First-principles data

harmonic transition-state theory on rev-vdW-DF2 predicts that the elementary step Mo(CO)(NO)* + * → Mo(CO)* + NO* on Mo(321) (remark: this method missed its lab check on barriers) has a log10(k1/s⁻¹), forward step, T = 200 °C of 6.3, a log10(k1/s⁻¹), forward step, T = 300 °C of 7.5, a log10(k1/s⁻¹), forward step, T = 400 °C of 8.4 and a log10 of the reverse rate constant in s⁻¹ at 300 °C, per site at unit coverages of 10.7.

harmonic transition-state theory on RPBE//rev-vdW-DF2 predicts that the surface reaction CO(ads) → C(ads) + O(ads) on Ru(0001) with CO preadsorbed at a coverage of 5.9 nm⁻² (simulation cell of 1.02 nm² in the surface plane) has a log10(k1/s⁻¹), forward step, T = 200 °C of -13.1, a log10(k1/s⁻¹), forward step, T = 300 °C of -8.7, a log10(k1/s⁻¹), forward step, T = 400 °C of -5.6 and a log10 of the reverse rate constant in s⁻¹ at 300 °C, per site at unit coverages of -4.4.

harmonic transition-state theory on optB88-vdW//rev-vdW-DF2 predicts that the reaction Al(CH3)3* + WCl5* → Al(CH3)3Cl* + WCl4* on W(110) (remark: the same calculation in rev-vdW-DF2 missed its lab check on barriers; only an estimate, as no saddle converged) has a log10 of the forward rate constant in site⁻¹ s⁻¹ at 200 °C and unit coverages of 11.2, a log10 of the forward rate constant in site⁻¹ s⁻¹ at 300 °C and unit coverages of 11.6 and a log10 of the forward rate constant in site⁻¹ s⁻¹ at 400 °C and unit coverages of 11.9.

harmonic transition-state theory on rev-vdW-DF2 gives Rh(111): cyclo[C(CH)CHCHCHCH]* → cyclo[C(C)CHCHCHCH]* + H* (remark: this method missed its lab check on barriers) a log10(k1/s⁻¹), forward step, T = 200 °C of 8.2, a log10(k1/s⁻¹), forward step, T = 300 °C of 9.1, a log10(k1/s⁻¹), forward step, T = 400 °C of 9.7 and a log10 of the reverse rate constant in s⁻¹ at 300 °C, per site at unit coverages of 8.1.

harmonic transition-state theory on r2SCAN+rVV10//rev-vdW-DF2 predicts that MoCl* dissociation into Mo* and Cl* on the Si-terminated (10-11) surface of hexagonal MoSi2 (remark: the same calculation in rev-vdW-DF2 missed its lab check on barriers) has a log10(k1/s⁻¹), forward step, T = 200 °C of -1.9, a log10(k1/s⁻¹), forward step, T = 300 °C of 0.6, a log10(k1/s⁻¹), forward step, T = 400 °C of 2.3 and a log10 of the reverse rate constant in s⁻¹ at 300 °C, per site at unit coverages of 9.1.

harmonic transition-state theory on RPBE//rev-vdW-DF2 gives the reaction cyclo[C(CHCH)CCHCHCH]* → cyclo[C(CCH)CCHCHCH]* + H* on Ir(211) a log10(k1/s⁻¹), forward step, T = 200 °C of 6.8, a log10(k1/s⁻¹), forward step, T = 300 °C of 8.0, a log10(k1/s⁻¹), forward step, T = 400 °C of 8.8 and a log10 of the reverse rate constant in s⁻¹ at 300 °C, per site at unit coverages of 4.2.